Calculated properties

PET-OMat-S (machine-learned potential) run on SrPb2Bi in P4/mmm, +1.6% biaxial strain in the (110) plane finished: energy relative to the unstrained cell = 2.811 meV/atom, mean in-plane stress, positive in tension = 0.841 GPa
r²SCAN+rVV10 run on rhombohedral LiScSn₂O₆ in R3, no. 146, uniaxial strain ∥ [0001]: +2.4% finished: energy relative to the unstrained cell = 3.976 meV/atom, uniaxial stress, positive in tension = 4.711 GPa
r²SCAN run on CdGa2O4 in P-42m, +2.4% biaxial strain in the (001) plane finished: energy relative to the unstrained cell = 7.297 meV/atom, mean in-plane stress, positive in tension = 3.373 GPa
r²SCAN run on skutterudite IrSb₃, biaxial ε_∥ = -0.8%, (111) plane finished: energy relative to the unstrained cell = 2.137 meV/atom, mean in-plane stress, positive in tension = -1.710 GPa
r²SCAN+D3(BJ) run on monoclinic Hf₂ZrSSe₅ in Cm, no. 8, biaxial ε_∥ = +1%, (001) plane finished: energy relative to the unstrained cell = 2.248 meV/atom, mean in-plane stress, positive in tension = 1.422 GPa
PET-OMat-S (machine-learned potential) run on delafossite PdCoO2 in R-3m, +1.5% uniaxial strain along [0001] finished: energy relative to the unstrained cell = 3.294 meV/atom, uniaxial stress, positive in tension = 6.691 GPa
GGA-PBEsol run on AuSn2 in Pnnm, +1.5% biaxial strain in the (010) plane (remark: doubtful) finished: energy relative to the unstrained cell = 3.969 meV/atom
r²SCAN run on monoclinic Ag₆AsPS₈ in Pm, no. 6, uniaxial strain ∥ [100]: -2.4% finished: energy relative to the unstrained cell = 0.788 meV/atom, uniaxial stress, positive in tension = -0.467 GPa
r²SCAN run on rhombohedral Ra₂AsI in R3̄m, no. 166, uniaxial strain ∥ [112̄0]: -1% finished: energy relative to the unstrained cell = 0.471 meV/atom, uniaxial stress, positive in tension = -0.328 GPa
DFT-LDA run on chalcopyrite CuGaSe2 in I-42d, +2.25% biaxial strain in the (110) plane finished: energy relative to the unstrained cell = 9.091 meV/atom, mean in-plane stress, positive in tension = 3.003 GPa
PET-OMat-S (machine-learned potential) run on cubic Ba₂TlTaO₆ in Fm3̄m, no. 225, uniaxial strain ∥ [001]: -0.8% finished: energy relative to the unstrained cell = 0.449 meV/atom, uniaxial stress, positive in tension = -1.189 GPa
GGA-PBEsol run on monoclinic Ag₂GeS₃ in Cc, no. 9, biaxial ε_∥ = -1%, (010) plane finished: energy relative to the unstrained cell = 1.157 meV/atom, mean in-plane stress, positive in tension = -0.864 GPa